{"compound": "Zn2SiS4", "space_group": "Pmn21", "method": "DFT (PBE)", "ρ [g/cc]": 3.19, "energy relative to competing phases [meV per atom]": 29, "cohesive energy Ec [eV/atom]": 3.45}